Simulation summary

rutile germanium dioxide, nitrogen–nitrogen defect pair (NO–NO), charge 0, spin 1, about C2h symmetry, nucleus: Ge with 5 O at 1.86 to 1.92 Å and 1 N at 1.91 Å, 1.91 Å from the atom with the most spin, mean of 4 alike | r2SCAN on HSE06 geometries | quadrupole coupling eQVzz/h of ⁷³Ge 32.2 MHz | net spin on the atom (in its Voronoi cell) -0.008 electrons